Simulation summary

* amorphous InGaZnO4 (cooled at 270 K/ps), Zn atom (neighbours O at 1.89, 1.90, 1.95 and 2.27 Å; nearest metal Zn at 2.97 Å; 2.9 Å from the defect) at interstitial H (charge +1; as a hydroxyl; nearest metals Ga at 2.4 Å, Zn at 2.5 Å, Zn at 2.6 Å, In at 2.9 Å and Zn at 2.9 Å): HSE06 on r2SCAN geometries (remark: such values missed their lab check; a learned potential made the glass; includes a lasting rearrangement of the glass) ⁶⁷Zn quadrupolar coupling constant C_Q 40.7 MHz, EFG asymmetry parameter η 0.42